crystal  symmetry  system  method  remark  result
orthorhombic TaRu₂ intermetallic  Cmmm, #65  -  DFT-PBEsol  -  volume 14.7 Å³/atom
tetragonal InScTi₂Ag₂ intermetallic  I4mm, #107  -  DFT-r2SCAN  -  density 6.917 g/cm³; mean distance to the nearest neighbour 2.916 Å; lattice constant a 4.358 Å; lattice constant c 23.83 Å; mean distance from Sc to its 8 nearest neighbours 2.955 Å; mean distance from Ti to its 8 nearest neighbours 2.946 Å
trigonal Cd₂ZnTe₃ (cadmium zinc telluride)  P3m1, #156  (0001) in-plane biaxial strain of +0.5%  DFT-HSE06  without LO-TO splitting  highest zone-center phonon frequency 177 cm-1
KVOBr3Cl  P1  -0.75% biaxial strain in the (001) plane  DFT-r2SCAN  -  theoretical smallest direct gap 1.093 eV